DFT results

HgTeO3 (mercury(II) tellurite) (#2), Ga atom occupying a Hg lattice site (Ga_{Hg}) (5-fold site), on 1 of 8 sublattice sites; DFT (r2SCAN) (remark: doubtful: two programs disagree under PBEsol); energy of substitution -2.0 eV
O3SrV (#11), Bi atom occupying a vanadium lattice site (Bi_{V}), on 1 of 6 sublattice sites; DFT (r2SCAN); energy of substitution 5.2 eV
CsHS (cesium hydrosulfide) (#87), Cl atom occupying a S lattice site (Cl_{S}), on 1 of 8 sublattice sites; hybrid DFT (HSE06) (remark: doubtful: it includes the strain energy of another functional's geometry); energy of substitution 1.3 eV
C8HfMo4Ti3 (#2), Si atom occupying a C lattice site (Si_{C}) (site 2 of 3), on 1 of 24 sublattice sites; DFT (r2SCAN); energy of substitution 3.0 eV
PtS5Se3Sn3 (#6), N atom occupying a S lattice site (N_{S}) (site 1 of 5), on 1 of 10 sublattice sites; HSE06+D3(BJ) (remark: doubtful: it includes the strain energy of another functional's geometry); energy of substitution 3.2 eV
LaPt4Zn (#65), Cu atom occupying a Zn lattice site (Cu_{Zn}), on 1 of 6 sublattice sites; PET-OMat-S (machine-learned potential); energy of substitution 0.7 eV
CaGe2PdRu (#119), Cu atom occupying a Pd lattice site (Cu_{Pd}), on 1 of 5 sublattice sites; hybrid DFT (HSE06); energy of substitution 1.6 eV
GaO6Sc3 (#148), Hf atom occupying a Sc lattice site (Hf_{Sc}), on 1 of 12 sublattice sites; DFT-PBEsol; energy of substitution 1.9 eV
CaSb (#189), Bi atom occupying a Sb lattice site (Bi_{Sb}) (site 2 of 2), on 1 of 18 sublattice sites; DFT-PBEsol; energy of substitution 0.2 eV
MnNb3S6 (#182), Cu atom occupying a Mn lattice site (Cu_{Mn}), on 1 of 4 sublattice sites; DFT (r2SCAN); energy of substitution 1.8 eV
Hf2O6Ti (#136), Sb atom occupying a Ti lattice site (Sb_{Ti}), on 1 of 4 sublattice sites; rev-vdW-DF2 (remark: doubtful: it includes the strain energy of another functional's geometry); energy of substitution 6.1 eV
CaRh6Ge3Sb (P-6m2), Si substituting for Ge, 1 in 9; BEEF-vdW (remark: doubtful: it includes the strain energy of another functional's geometry); energy of substitution -0.5 eV
AsLiSSe (#8), Si atom occupying an As lattice site (Si_{As}), on 1 of 8 sublattice sites; DFT-PBEsol (remark: doubtful: the cell's symmetry or starting geometry may have kept it from a lower structure); energy of substitution -0.2 eV
CGaMo2 MAX phase (#194), Zn atom occupying a Ga lattice site (Zn_{Ga}), on 1 of 8 sublattice sites; hybrid DFT (HSE06) (remark: doubtful: it includes the strain energy of another functional's geometry); energy of substitution 0.3 eV
As2In5P2Sb (#8), Mg atom occupying an In lattice site (Mg_{In}) (next to 2 As and 2 P), on 1 of 15 sublattice sites; r2SCAN+SOC (remark: doubtful: it includes the strain energy of another functional's geometry); energy of substitution -0.2 eV
NaScIn2Cl6 (R3), Hg substituting for In (site 2 of 2), 1 in 8; DFT (LDA); energy of substitution 1.7 eV
Al4AuCaGe2 (#166), Pb atom occupying an Al lattice site (Pb_{Al}) (next to 1 Au and 3 Ge), on 1 of 16 sublattice sites; r2SCAN+SOC; energy of substitution 1.4 eV
Cu2ZnGeTe4 (I-42m), Ga substituting for Cu, 1 in 8; DFT-PBEsol; energy of substitution 0.4 eV
Pt5SSe4Te5 (#156), Br atom occupying a Se lattice site (Br_{Se}) (site 4 of 4), on 1 of 12 sublattice sites; HSE06+D3(BJ); energy of substitution 0.6 eV
Al2CS (#115), Sn atom occupying an Al lattice site (Sn_{Al}), on 1 of 16 sublattice sites; PBEsol+D3(BJ) (remark: doubtful: it includes the strain energy of another functional's geometry); energy of substitution 1.9 eV
Sr5Mg4Zn (P4/mmm), Hg substituting for Zn, 1 in 4; DFT (r2SCAN); energy of substitution -0.9 eV
Au4In3Sb (Pmm2), Ag substituting for Au (next to 2 Au, 3 In and 4 Sb), 1 in 16; DFT-PBEsol; energy of substitution 0.3 eV
P3Pd4SbSr2 (#115), Pb atom occupying a Sb lattice site (Pb_{Sb}), on 1 of 4 sublattice sites; rMS-RPBEl (remark: doubtful: it includes the strain energy of another functional's geometry); energy of substitution 0.8 eV
AuBNi3Y (#162), Se atom occupying a B lattice site (Se_{B}), on 1 of 6 sublattice sites; DFT-PBEsol; energy of substitution 1.7 eV